| compound | case | theory | remark | relative Gibbs energy of TS1 (Si-O formation, 25 °C, separated reactants taken as zero) [kJ mol⁻¹] |
|---|---|---|---|---|
| aqueous cleavage of the Si-F bond of Si(OSiH3)3-F (a cluster model of fluorinated SiO2) by HO2⁻ (keeping its O-O bond) | 3 additional explicit water molecules, 1 M etchant, associative mechanism | ωB97M-V/SMD//B3LYP-D4 | this method missed its lab check; the vibrations don't confirm a saddle | 25.8 |